DFT results

[r2SCAN+rVV10] rhombohedral NaInSe2(01-12) with a cubic Be2C(111) overlayer: work of interfacial separation = 0.402 J m⁻², smallest cross-interface atomic separation = 2.36 Å, potential step due to the interface dipole = -1.11 eV
[r2SCAN+rVV10] cubic Rh(111) with a cubic Ta(111) overlayer: work of interfacial separation = 5.40 J m⁻², smallest cross-interface atomic separation = 2.45 Å, contact potential across the interface = -1.29 eV